Calculated properties

Formula & Space group & Method & Remark & E$_{rel}$ (reference: P$\bar{1}$ ordering, 36% unlike pairs) [meV/atom] \\
\hline
Ru$_2$P$_2$SeS & P2$_1$, no. 4 & OFR2 & doubtful: it includes the strain energy of another functional's geometry & 3.108 \\